Simulation summary

Task: estimate the PBE0-D3(BJ)//ωB97X-D3(BJ) result for e + InCl(AsH$_3$) → Cl + In(AsH$_3$)+ + 2e (dissociative ionization, gas phase) (remark: not checked against measurements).
Answer: 0 K thermochemical limit for the reaction 9.70 eV

Task: estimate the ωB97M-V//ωB97X-D3(BJ) result for the gas-phase dissociative electron attachment e⁻ + ZrH → Zr⁻ + H (remark: not checked against measurements; a ground state's spin is unsure; an atom's spin-orbit lowering may be too small).
Answer: 0 K thermochemical limit for the reaction 2.21 eV

Q: What does DD-PBE0 on HSE06 geometries give for a vacancy of O next to a vacancy of O in hexagonal La2O3 (P-3m1) (charge -3, spin 3/2, on the O site with 4 La at a mean 2.39 Å and the O site with 4 La at a mean 2.39 Å, about C2h symmetry, nucleus: O with 4 La at 2.35 to 2.45 Å, 4.59 Å from the atom with the most spin, mean of 2 alike) (remark: the ground state is unsure; the sign means little, as η is near 1)?
A: The eQV_zz/h at the ¹⁷O nucleus is -0.66 MHz.

Q: What does ωB97M-V//ωB97X-D3(BJ) give for gaseous Ru(C4H6)(CO) (name: (butadiene)(carbonyl)ruthenium)?
A: The ground-state 2S + 1 value is 1.

Q: What does PBE0-D3(BJ) on r2SCAN+rVV10 geometries give for one H2 molecule in porous OSG (SiCOH) with CH3/Si = 2/3 (Si$_{27}$C$_{18}$O$_{45}$H$_{54}$ cell) (most stable location in one simulation box, center-to-nearest-atom distance in undisturbed glass: 2.78 Å, shortest H···H contact: 2.68 Å) (remark: not checked against measurements; the glass is a bond-switching model)?
A: The dissolution energy (referenced to the free gas, negative if favorable) is -0.12 eV.

Task: estimate the r2SCAN+rVV10 result for the removal of one surface atom as SiCl4(g) on mixed H/Cl-terminated Si(111), made from the one-H-per-top-Si-atom surface by replacing 5.2 H per nm² with Cl (A = 1.15 nm² per surface cell) (remark: not checked against measurements; an upper bound).
Answer: energy cost of removal at the easiest site found, with any ligands abstracted from the surface 6.58 eV

Q: What does PBEsol ΔSCF on r2SCAN+rVV10 geometries give for a surface Si atom (bonded to 3 N, and to O of the adsorbate; 1.4 Å below the adsorbate-free surface's top heavy atom) beside reacted HCHO (turned into CH4NO (with NH2 from the slab, on Si)) on Si$_3$N$_4$(0001) (β phase, NH$_2$: 6.0 nm⁻², NH: 6.0 nm⁻²) (adsorption density 0.67 nm⁻²) (remark: its lab check passed, but had no case like this; other products may be lower)?
A: The Si 2p3/2 XPS binding energy referred to the vacuum level of the surface before adsorption and calibrated to a single measured peak is 104.88 eV and the Si 2p3/2 BE shift from the substrate signal is 0.33 eV.

Q: What does DFT-r2SCAN give for an O atom (bonded to 2 In and 1 Zn; 2.84 Å from the defect) at an O vacancy (charge +2; the missing O was bonded to 2 In and 2 Zn; nearest metals Zn at 1.9 Å, In at 2.2 Å, In at 2.3 Å, Zn at 2.6 Å and Ga at 3.2 Å) in amorphous oxide with a metal composition of In:Ga:Zn = 5:1:6 (remark: such values missed their lab check; a learned potential made the glass)?
A: The ¹⁷O C_Q is 4.69 MHz and the quadrupolar asymmetry is 0.72.

Q: What does optB88-vdW//rev-vdW-DF2 give for the reaction SiFI* → SiI* + F* on Si-terminated ZrSi2(021) (axes c < a < b) (remark: not checked against measurements)?
A: The reaction energy E$_{rxn}$, non-interacting separate adsorbates is -0.32 eV.

Task: estimate the CCSD(T)//ωB97X-D3(BJ) result for the gas-phase dissociative ionization e⁻ + Sn(OH)(OiPr) → Sn(OiPr)⁺ + OH + 2 e⁻ (remark: not checked against measurements).
Answer: 0 K thermochemical limit for the reaction 10.44 eV

Task: estimate the rev-vdW-DF2 on r2SCAN+rVV10 geometries result for the reaction Hf-N + HF → Hf-F + H-N of one molecule with one Hf-N bond in Hf$_2$Si$_2$O$_5$N$_2$ with an amorphous structure (one typical site, bond length 2 Å, attacked Hf bound to 5 O and 1 N, leaving N bound to 2 Si and 1 Hf with angles of 100° and 139° to that bond) (remark: the same calculation in r2SCAN+rVV10 missed its lab check on reaction energies; a learned potential made the glass; other bonds change too; the search is unsure in glasses with a metal; the molecule splits at another bond first; the attacked bond doesn't fully break).
Answer: reaction energy ΔE referenced to the isolated molecule and the bare glass, negative if favorable -0.37 eV

Q: What does rev-vdW-DF2 give for the reaction CH2CH* + O* → CH2C* + OH* on Rh(211)?
A: The TS C···H distance (bond cleavage) is 1.29 Å, the d$_{TS}$(H-O), forming bond is 1.39 Å, the ν‡ (magnitude of the imaginary frequency, fixed slab) is 1236 cm-1, the net adsorbate charge at the transition state from Bader analysis is -0.85 e and the ZPE correction to the forward barrier is -0.17 eV.

Q: What does HSE06 on r2SCAN+rVV10 geometries give for Ga$_{0.75}$Sc$_{0.25}$N with 16.7% cation-site La doping in the layered-hexagonal (h-BN-type) phase, layers held planar (σ = 0, single SQS configuration, Ga$_{28}$Sc$_{12}$La$_8$N$_{48}$) (remark: not checked against measurements)?
A: The valence band edge relative to the wurtzite VBM, with levels aligned at the anions is 0.40 eV and the CBM offset from the wurtzite phase with alignment at the anions is -0.15 eV.

Q: What does DFT-r2SCAN give for an In atom (bonded to 5 O; to 6 O without the defect; 2.43 Å from the defect) at an O vacancy (charge +2; the missing O was bonded to 1 In and 2 Ga; nearest metals Ga at 1.9 Å, Ga at 2.0 Å, In at 2.4 Å, Ga at 3.3 Å and Ga at 3.5 Å) in a-InGaZnO$_4$ (low density, 4.75 g/cc) (remark: such values missed their lab check, which had only other elements; a learned potential made the glass)?
A: The ¹¹⁵In NMR quadrupolar coupling parameter C_Q is -69 MHz and the quadrupolar asymmetry is 0.71.

Q: What does transition-state theory on PBEsol give for a single Ru adatom on two layers of pseudomorphic Rh on Ru(0001) (remark: not checked against measurements; functionals disagree on its spin; the added element's arrangement is assumed)?
A: The surface-diffusion hop rate per path, lowest-barrier direction, 25 °C is 110000 s⁻¹, the surface-diffusion hop rate per path, lowest-barrier direction, 100 °C is 3.6e+06 s⁻¹, the surface-diffusion hop rate per path, lowest-barrier direction, 250 °C is 2e+08 s⁻¹ and the surface-diffusion hop rate per path, lowest-barrier direction, 400 °C is 1.8e+09 s⁻¹.

Task: estimate the transition-state theory on optB88-vdW//r2SCAN+rVV10 result for tricarbonyl(trimethylenemethane)ruthenium adsorbed on a full inhibitor layer of pyrrole (bound by pyrrole → C4H4N* + ½ H2; 3.9 per nm²), less one molecule per cell, on clean TiN(100) (slab cell with a surface area of 1.78 nm²) (remark: not checked against measurements; the inhibitors move aside, over an unknown barrier; with estimated vibrations).
Answer: Arrhenius activation energy for molecular desorption (250 °C) 1.17 eV, log10 of the rate constant for non-dissociative desorption in s⁻¹ at 150 °C 3.5, log10 of the rate constant for non-dissociative desorption in s⁻¹ at 250 °C 6.2 and log10 of the rate constant for non-dissociative desorption in s⁻¹ at 350 °C 8.0

Task: estimate the HSE06-D3(BJ)//r2SCAN+rVV10 result for the etch step (*Si)Ge(OH)3 + H2O(g) → *SiH + Ge(OH)4(g) (H2O breaking the last Ge-Si back bond; once the site has reacted with 2 H2O) on H-covered Si$_{0.5}$Ge$_{0.5}$(100) surface (2×1, 1 H on each dimer atom) (Ge site with initial Ge-O bond lengths of 1.78, 1.79 and 1.80 Å and Ge-Si of 2.39 Å, cleavage of the 2.39 Å bond, 1.22 nm² surface cell) (remark: not checked against measurements; may include the relief of strain in an etched pit; one random arrangement of the alloy).
Answer: overall reaction energy (isolated reactants to isolated products) 0.27 eV, reaction energy from separated reactants to adsorbed products -0.23 eV and desorption energy E$_{des}$ of the volatile product 0.50 eV

Q: What does DFT-HSE06 give for near-interface oxygen vacancy in a-Al$_2$O$_3$/a-InGaZnO$_4$ (0.4 Å into the amorphous Al2O3 from interface 2, total charge +1, reaction: H in the O vacancy → the vacancy + H on a nearby anion) (remark: one path at one site in one model; the products have a lower arrangement; not checked against measurements)?
A: The activation energy for the reverse reaction, E$_a$,r is 0.60 eV and the E$_{FS}$ − E$_{IS}$ is 0.93 eV.

Q: What does DFT-r2SCAN give for substitutional F at the O site in a-InGaZnO with In:Ga:Zn = 2:1:3 (in place of an O atom that was bonded to Zn at 1.85 and 2.10 Å and In at 2.15 Å, Fermi level at the bottom of the conduction band, with 1/2 F$_2$ and 1/2 O$_2$ as references) (remark: a learned potential made the glass; not checked against measurements; one site in one model; in a larger cell the conduction band may take its electrons; includes a lasting rearrangement of the glass)?
A: The energy of formation for charge state -1 is 0.91 eV.

Q: What does DFT-r2SCAN give for monoclinic (P21/c) ZrO2 with Er on 6.25% of the cation sites and compensating vacancies on 1.56% of the O sites (clamped to the polar phase's (111) plane at +2% biaxial strain, in its own lowest orientation, one quasi-random Zr30Er2O63 cell) (remark: not checked against measurements)?
A: The shortest edge length of the pseudo-cubic unit cell is 5.015 Å, the intermediate axis length of the pseudocubic unit cell is 5.172 Å and the largest pseudocubic lattice parameter is 5.354 Å.

Q: What does r2SCAN molecular dynamics give for a recoil event initiated on the nitrogen sublattice of aluminum nitride (#186) (wurtzite phase, 15.7 eV PKA bonded to 4 Al, 192 atoms, T = 0 K, launched ~3° off [10$\bar{1}$0] and 59° off the vector to a bonded neighbor, aimed to miss the Al atom 3.6 Å ahead by 0.5 Å, one MD run)?
A: The excess potential energy over the defect-free crystal at t = 2.29 fs is 0.99 eV, the excess potential energy over the defect-free crystal at t = 3.83 fs is 2.32 eV, the excess potential energy over the defect-free crystal at t = 5.39 fs is 3.78 eV, the excess potential energy over the defect-free crystal at t = 7.88 fs is 5.80 eV, the excess potential energy over the defect-free crystal at t = 11.59 fs is 8.45 eV and the excess potential energy over the defect-free crystal at t = 17.26 fs is 11.24 eV.

Task: estimate the RPBE + defect scattering theory result for a N interstitial defect (N$_{\mathrm{i}}$) in rhodium aluminide (#221) (remark: not checked against measurements; another form has nearly the same energy).
Answer: dilute-limit defect resistivity per at.% 35.4 μΩ cm per at.%

Q: What does RPBE//rev-vdW-DF2 give for the splitting of surface-bound Mo(NH)F$_3$ into surface-bound MoNF$_3$ and one hydrogen adatom on the (001) face of beta-Mo$_2$N terminated by molybdenum and nitrogen (remark: this method puts whole depositions too far uphill)?
A: The reaction energy E$_{rxn}$, non-interacting separate adsorbates is 0.03 eV.

Task: estimate the DFT-PBEsol result for the Sn solute atom at the (111) surface of copper (#225) (unreconstructed (557) slab with close-packed, square-faceted ledges and 12.4 Å terraces, Sn as a ledge adatom, 1 per 7.6 Å of ledge) (remark: converged only to about 0.04 eV).
Answer: ΔΦ relative to the clean surface 0.00 eV

Q: What does LAK give for ScNiGa$_2$ (#63) (r2SCAN-optimized geometry with lattice parameters a < c < b)?
A: The G/A (ballistic) across (001) is 0.392 ×10¹⁵ S/m², the G/A (ballistic) across (100) is 0.577 ×10¹⁵ S/m², the G/A (ballistic) across (010) is 0.400 ×10¹⁵ S/m², the G/A (ballistic) across (110) is 0.562 ×10¹⁵ S/m², the G/A (ballistic) across (101) is 0.543 ×10¹⁵ S/m² and the G/A (ballistic) across (011) is 0.438 ×10¹⁵ S/m².

Task: estimate the ωB97M-V/SMD//B3LYP-D4 result for the aqueous oxidation of the Si-Si bond of Si(SiH3)(OH)F-SiH3 (a cluster model of silicon) by peracetic acid (3 further explicit waters, etchant at 1 mol/L, multistep oxidation) (remark: this method missed its lab check).
Answer: Gibbs free energy of the reactant complex relative to the separated reactants at 25 °C 17.4 kJ mol⁻¹, Gibbs free energy of the first transition state (Si-O bond formation and H transfer) relative to the separated reactants at 25 °C 45.7 kJ mol⁻¹, Gibbs free energy of the intermediate (adduct) relative to the separated reactants at 25 °C 45.2 kJ mol⁻¹, TS2 free energy at 25 °C referenced to infinitely separated reactants (Si-O bond making, Si-Si and O-O bond breaking) 61.5 kJ mol⁻¹ and free energy of the product complex with respect to the isolated reactants at 25 °C -536.1 kJ mol⁻¹

Task: estimate the DFT-PBEsol result for strontium- and germanium-codoped wurtzite AlN, with 4.17% and 4.17% of cation sites occupied, respectively (fully relaxed, single Al$_{44}$Sr$_2$Ge$_2$N$_{48}$ SQS, single domain) (remark: not checked against measurements).
Answer: piezoelectric stress coefficient e$_{33}$ 1.55 C m⁻², piezoelectric stress coefficient e$_{31}$ -0.55 C m⁻², piezoelectric stress coefficient e$_{15}$ -0.39 C m⁻² and e31,f -1.04 C m⁻²

Task: estimate the harmonic transition-state theory on rev-vdW-DF2 result for the reaction cyclo[C(CH2CH3)(SiCl2)CHCHCHCH]* → cyclo[C(CH2CH3)(SiCl)CHCHCHCH]* + Cl* on Ni/Si-terminated NiSi(111) (remark: this method missed its lab check on barriers; the saddle has no imaginary mode on a rigid slab; the barrier may be too low, as DFT didn't follow the whole path).
Answer: log₁₀ of the forward rate constant k$_f$ (s⁻¹) at 200 °C 10.5, log₁₀ of the forward rate constant k$_f$ (s⁻¹) at 300 °C 10.9 and log₁₀ of the forward rate constant k$_f$ (s⁻¹) at 400 °C 11.1

Task: estimate the HISS result for a substitutional fluorine impurity (F_O) in an amorphous oxide of In and Ga in the atomic ratio 3:1 (for E$_F$ at the conduction band minimum and ½F$_2$ and ½O$_2$ reservoirs, at the oxygen site formerly bound to gallium at 1.89 and 1.98 Å and indium at 2.15 and 2.45 Å) (remark: a learned potential made the glass; not checked against measurements; one site in one model).
Answer: energy of formation for charge state +1 -0.69 eV and energy of formation for charge state -1 2.10 eV

Task: estimate the scalar-relativistic Hartree-Fock result for the Si–Au pair (neutral atoms, isolated) (lowest-lying state found, unrestricted orbitals) (remark: unlike r2SCAN's).
Answer: net unpaired electron count at an internuclear distance of 1.2 Å 3 and net unpaired electron count at an internuclear distance of 1.3 Å 3

Task: estimate the r2SCAN+rVV10//rev-vdW-DF2 result for Mo(CO)₆* + O* -> Mo(CO)₅* + CO₂* on Mo (110) (remark: the same calculation in rev-vdW-DF2 missed its lab check; a lower path, on which other bonds change too, may exist).
Answer: energy barrier measured from the isolated adsorbed reactants 1.87 eV

Q: What does a collision-limit estimate on CCSD(T)//PBE0-D3(BJ) give for the gas-phase reaction Hf(OMe)4(OMe2) → Hf(OMe)4 + Me2O (remark: not checked against measurements)?
A: The upper-bound log10 k(p→∞) at 200 °C, with k in s⁻¹ is 11.9 and the upper-bound log10 k(p→∞) at 300 °C, with k in s⁻¹ is 12.8.